Calculations on the recoil ejection of H from the surface of H/Si(110) at 1 ML on top Si sites, with an excess of 9.6 H per nm² (kick along the outward normal to the H atom, which has 1 H-Si bond to the surface and is outermost, 1.25 nm² cell at 0 K) with r2SCAN (remark: Bader's method divides the host's own bonds unreliably) yield an average QTAIM charge of the Si atoms directly bonded to it before the impulse of 1.24 e.